Calculated properties

An O atom (bonded to 3 Ga; 2.84 Å from the defect) at an O vacancy (charge +2; the missing O was bonded to 3 Ga; nearest metals Ga at 2.1 Å, Ga at 2.4 Å, Ga at 3.0 Å, Ga at 3.1 Å and Ga at 3.6 Å) in a-InGaO (In:Ga = 1:5) was studied in HSE06 on r²SCAN geometries (remark: such values missed their lab check; a learned potential made the glass; includes a lasting rearrangement of the glass), where its electric quadrupole coupling constant C_Q of the O-17 nucleus equals 4.98 MHz.
Within GGA-PBEsol, the band of the symmetric Si-C stretch of CH3 bonded to Si (mixed with the Al-O stretch of O bonded to Al and Si; one mode per cell) at the reacting site after the step O-H* + SiMe3(NMe2) → O-SiMe3* + HNMe2 on amorphous Al2O3 slab bearing 7.2 OH per square nanometer of surface (in-plane cell area of 1.1 nm²) (remark: one small patch, and a learned potential made the glass; the product may have lower forms) is found to have a bond length averaged over the stretching bonds of 1.877 Å.
The etch step (*N)2(*NH)SiF + HF(g) → (*N)2SiF2···*NH2 (HF adding across the Si-N back bond (to *NH); biaxially strained by +2%) on β-Si3N4(0001) with surface group densities of 6.0 nm⁻² for NH2 and 6.0 nm⁻² for NH (simulation cell of 1.56 nm²) was studied in HSE06-D3(BJ)//r²SCAN+rVV10 with a ωB97M-V cluster correction (remark: not checked against measurements), where its reactant adsorption energy (negative if bound) equals -0.74 eV.
cubic Rh (space group Fm-3m, #225) (under uniaxial compression along [110], all other stress components relaxed) was studied in r2SCAN meta-GGA (remark: past the first instability in r2SCAN), where its Rh–Rh bond length (most elongated bond, 19% compressive strain) equals 2.889 Å, its Rh–Rh bond length (most elongated bond, 20% compressive strain) equals 2.916 Å and its Rh–Rh bond length (most elongated bond, 22% compressive strain) equals 2.961 Å.
the nitrogen vacancy with added OH near the interface of Si3N4 on silicon(001) (at a depth of 0.1 Å in the Si from interface 1) was studied in TASK (remark: one site in one model; a metastable level in HSE06; the passivant doesn't stay bonded at the defect; the same calculation in HSE06 missed its lab check), where its +2/+1 trap level above the silicon valence band edge equals 0.07 eV.
Within optB86b-vdW on r²SCAN geometries, Sc on Mo's site in Mo3Al (space group Pm-3n) (rich limits set by the pure elements or spontaneous vacancies, ignoring other compounds) (remark: not checked against measurements) is found to have a solution energy of Sc under Mo-rich conditions, relative to bulk Sc of 0.41 eV and a solution energy of Sc under Al-rich conditions, relative to bulk Sc of 0.11 eV.
interstitial O near the interface of SiO2 on Si(111) (0.7 Å into the Si from interface 2, bonded to 2 Si at charge 0, bonded to 2 Si at charge -2) was studied in TASK (remark: one site in one model; its rebonding leaves an atom further out short of a bond; the defect moves or rebonds away from this site; its depth differs with its charge; the same calculation in HSE06 missed its lab check), where its effective correlation energy U_eff at charge state -1 equals -1.99 eV.
Within transition-state theory with Eckart tunneling on PBE0-D3(BJ)//ωB97X-D3(BJ), the gas-phase silylation MoO2I2 + SiHCl3 → MoO2(SiCl3)I + HI (remark: not checked against measurements) is found to have a log10 of the high-pressure-limit rate constant (cm³ molecule⁻¹ s⁻¹) at 100 °C of -35.8, a log10 of the high-pressure-limit rate constant (cm³ molecule⁻¹ s⁻¹) at 200 °C of -31.3, a log10 of the high-pressure-limit rate constant (cm³ molecule⁻¹ s⁻¹) at 300 °C of -28.4 and a log10 of the high-pressure-limit rate constant (cm³ molecule⁻¹ s⁻¹) at 400 °C of -26.3.